DFT results

Task: estimate the r²SCAN result for Sr$_2$PdAg$_3$In$_4$ (P$\bar{4}$m2).
Answer: Re(ε) at 633 nm -15 and absorptive part ε$_2$ of the complex permittivity for 633 nm light 10

Q: What does r²SCAN give for HfCu6Al6 (Immm)?
A: The Re(ε) at 633 nm is -2.0 and the absorptive part ε$_2$ of the complex permittivity for 633 nm light is 22.

Q: What does r²SCAN give for W$_2$MoAl$_4$Ge$_2$ (C2)?
A: The Re(ε) at 633 nm is 11 and the absorptive part ε$_2$ of the complex permittivity for 633 nm light is 17.

Q: What does r²SCAN give for PtAg$_2$Au$_6$ (C2/m)?
A: The Re(ε) at 633 nm is -8.5 and the absorptive part ε$_2$ of the complex permittivity for 633 nm light is 11.